{"compound": "Ir3Se4Te2", "space_group": "C2/m, #12", "method": "r2SCAN", "N(E_F) [per eV per atom]": 0.25}